Simulation summary

At the r2SCAN+rVV10 level, the barium oxide (100)/aluminum niobate (001) interface shows a separation work of 0.903 J m⁻², a minimum interfacial distance of 1.85 angstrom and an interface dipole Δ of -2.24 eV.
At the r2SCAN+rVV10 level, the platinum(110)/magnesium aluminate (110) interface (remark: this method failed a lab check: work of separation) shows a separation work of 1.39 J m⁻².
According to r2SCAN+rVV10, Fd-3m NdMg2(110) on F-43m BAs(110) (remark: this method failed a lab check: work of separation) has a separation work of 2.55 J m⁻².
According to r2SCAN+rVV10, zirconium(0001) on a fluorite-structured calcium fluoride (110) substrate (remark: this method failed a lab check: a work of adhesion's change between two substrates) has an ideal work of separation (W$_{sep}$) of 0.970 J m⁻², an effective work of adhesion min(W$_{sep}$, 2γ_metal) of 0.975 J m⁻² and an equilibrium contact angle of 120 °.
At the r2SCAN+rVV10 level, iron(110) on a wolframite-structured magnesium tungstate (010) substrate (remark: this method failed a lab check: a work of adhesion's change between two substrates) shows an ideal work of separation (W$_{sep}$) of 1.11 J m⁻², an effective work of adhesion min(W$_{sep}$, 2γ_metal) of 1.11 J m⁻² and an equilibrium contact angle of 127 °.
According to r2SCAN+rVV10, Fm-3m SrS(100) on R-3m CuGaO2(01-12) has a separation work of 0.665 J m⁻², a minimum interfacial distance of 2.53 angstrom and an interface dipole Δ of -0.972 eV.
At the r2SCAN+rVV10 level, the iron(111)/cadmium bromide (0001) [4H polytype] interface (remark: this method failed a lab check: work of separation) shows a separation work of 0.605 J m⁻².
At the r2SCAN+rVV10 level, Fm-3m CaTe(100) on F-43m BeSe(100) shows a separation work of 0.539 J m⁻², a minimum interfacial distance of 2.43 angstrom and an interface dipole Δ of -1.26 eV.
According to r2SCAN+rVV10, the tin monosulfide (100)/thallium fluoride (100) interface has a separation work of 0.286 J m⁻², a minimum interfacial distance of 3.47 angstrom and an interface dipole Δ of 0.209 eV.
At the r2SCAN+rVV10 level, P4/nmm ZrS(001) on P63mc GaN(10-10) (remark: this method failed a lab check: work of separation) shows a separation work of 1.38 J m⁻².
According to r2SCAN+rVV10, the platinum(100)/calcium zirconate (010) interface (remark: this method failed a lab check: work of separation) has a separation work of 1.95 J m⁻².
At the r2SCAN+rVV10 level, Fm-3m Ni(111) on P-3m1 MgBr2(0001) (remark: this method failed a lab check: work of separation) shows a separation work of 0.332 J m⁻².
According to r2SCAN+rVV10, the copper(100)/strontium tungstate (001) interface (remark: this method failed a lab check: work of separation) has a separation work of 0.637 J m⁻².
At the r2SCAN+rVV10 level, Fm-3m Yb(111) on P63/mmc Hf2S(0001) shows a separation work of 2.97 J m⁻², a minimum interfacial distance of 2.60 angstrom and a work function of the film minus that of the substrate of -3.28 eV.
According to r2SCAN+rVV10, R-3c AlF3(10-14) on I41/amd CaCrO4(101) has a separation work of 1.37 J m⁻², a minimum interfacial distance of 1.87 angstrom and an interface dipole Δ of 2.52 eV.
At the r2SCAN+rVV10 level, the tantalum diantimonide (10$\bar{1}$)/SrGd$_2$O$_4$(001) interface (remark: this method failed a lab check: work of separation) shows a separation work of 0.729 J m⁻².